Computed values

Compound  Symmetry  System  Theory  Result  experiment
anti-CdI2-type Ti2O  -  under biaxial strain of +0.5% in the (0001) plane  GFN1-xTB (tight binding)  density of states N(E) averaged over approximately EF ± 0.2 eV 2.056 states/eV per atom; avg. Fermi velocity vF 0.816 10⁵ m/s; E_strain 0.636 meV/atom; mean in-plane stress σ∥ (positive = tensile) 1.263 GPa  -
La2Y2Lu2O9  P3m1  -  r2SCAN  theoretical energy band gap 4.04 eV  -
Li2Sr2Mg2O5  P-3m1  -  MACE-MPA-0 (machine-learned potential)  elastic modulus C44 75.08 GPa  -
SiTe2  -  free-standing 2D crystal  HSE06  theoretical energy band gap 0.00 eV  -
Mn2Fe3  Fmmm  -  MEAM (force field)  wavenumber of the lowest-lying optical phonon at the Brillouin zone centre (negative if imaginary) 59.21 cm-1  -
Al2Se3  R3  under biaxial strain of +2.25% in the (0001) plane  PBE+D4  CBM effective mass 0.18 mₑ  -
KYSn2O6  Fm-3m  -  MACE-MPA-0 (machine-learned potential)  Hill-averaged shear modulus GH 87.62 GPa; modulus of elasticity (Hill average) 219.9 GPa; relative energy E_rel (reference: Amm2 structure) 168.6 meV/atom; Poisson's ratio from the Hill-averaged bulk and shear moduli 0.255; longitudinal wave velocity of the polycrystalline aggregate 6.844 km s⁻¹; transverse acoustic velocity vT in polycrystalline form 3.925 km s⁻¹  -
CoAgCu2  Pmm2  -  EAM (force field)  atomic volume 13.3 Å^3/atom  -
SnMgO2  P4mm  under 4 GPa pressure  PBE+D3(BJ)  unit-cell edge length a 3.828 Å; c-axis length 4.107 Å; calculated density 4.830 g/cm3; nearest-neighbor distance averaged over all atoms 2.043 Å  -
NiAs-type FeTe  -  under uniaxial strain of +1% in the [0001] direction  r2SCAN  density of states N(E) averaged over approximately EF ± 0.2 eV 0.834 states/eV per atom; avg. Fermi velocity vF 3.372 10⁵ m/s; DOS spin polarization near EF -38.43 %; maximum site-projected spin moment 2.220 μB  unstrained FeTe (P4/nmm): ordered moment 2 μB (for Fe, approximate, slightly off-stoichiometric)
Na2LiF3  P-3m1  -2% biaxial strain in the (0001) plane  PBEsol+D3(BJ)  atomic volume 10.2 Å^3/atom  -
omega-phase Zr  -  -  r2SCAN  wavenumber of the lowest-lying optical phonon at the Brillouin zone centre (negative if imaginary) 89.58 cm-1  -
CuZn2ScS4  I-42m  -  LAK  CBM effective mass 0.75 mₑ  -
ordered Ba0.5Sr0.5HfO3  I4/mmm  -  PBE0@PBE  theoretical energy band gap 6.03 eV  -
PbFI  -  sheet, -1.5% biaxial strain in its plane  r2SCAN  theoretical energy band gap 2.76 eV  -
ordered PbHf0.5Ti0.5O3  P4mm  biaxially strained by +1.6% in the (001) plane, cell otherwise fixed  PBE  theoretical energy band gap 1.74 eV  -